DFT results

Hf3Lu4O12 in No. 2 | r²SCAN | ΔHf: -3.85 eV/atom